Simulation summary

Q: What does optB88-vdW+U give for anti-ThCr2Si2-type Gd2BiO2?
A: The average DOS within approximately ±0.4 eV of the Fermi level is 0.131 states/eV per atom, the spin polarisation near the Fermi level is -0.67 % and the maximum site-projected spin moment is 6.844 μB.

Q: What does WC give for orthorhombic V2IrRh intermetallic (space group Cmmm) (superlattice, 1/1 stacking)?
A: The average DOS within approximately ±0.4 eV of the Fermi level is 0.819 states/eV per atom.